Simulation summary

formula & symmetry & method & lowest ω_opt(Γ) (< 0 if imaginary) [cm⁻¹] \\
\hline
ordered Ga0.6Al0.4P0.8As0.2 & R3m, rhombohedral & GFN1-xTB (tight binding) & 48.31 \\